DFT results

RPBE gives C solute at the Σ5(210)[001] STGB in fcc Rh (one segregated atom for every 0.81 nm² of boundary) (remark: the same calculation in r2SCAN missed its lab check) a segregation energy at the most stable site, relative to an interstitial site in bulk Rh (negative = favorable segregation) of -0.89 eV.